Simulation summary

DFT-LDA run on Ga₂SeTe₂ quintuple layer of α-In₂Se₃ type (Te-Ga-Te-Ga-Se from the top), the polar form is the one with its fourfold metal below, in a form with the polarity reversed, on its own relaxed lattice (remark: not checked against measurements; rough, as the gap is nearly or fully closed; the gap closes away from the polar form, so it's sensitive to the k-mesh) finished: relative energy with respect to the polar structure = 57.94 meV per 5-atom cell
harmonic transition-state theory on rev-vdW-DF2 run on the reaction SiH3CH3* → CH3* + SiH3* on Si-terminated NiSi2(111) precovered with 5.2 CH2CHCH2 per nm², 1.15 nm² cell (remark: this method missed its lab check on clean surfaces' barriers; the layer has a lower arrangement that the search missed; the barrier may be too high, as the path starts above the reactants' lowest state; the layer rearranges into a higher form than its reference, and a lower one may exist; the search may have missed a lower arrangement of the layer) finished: log10 of the reactive uptake coefficient at 300 °C, excluding site blocking by the layer = -31.0